Calculated properties

Crystal & Space group & Case & Theory & Nearest-neighbour distance d$_{NN}$ of P (neighbour: B), charge 0 [angstrom] & Distance of the P atom from the lattice site, charge 0 [angstrom] \\
\hline
Al$_7$BN$_8$ & #8 & P substitutional on N, ordered alloy, substitution at a 2a site surrounded by 1 boron and 3 aluminum atoms, on average 1.83 Å away & r2SCAN meta-GGA & 1.93 & 0.04 \\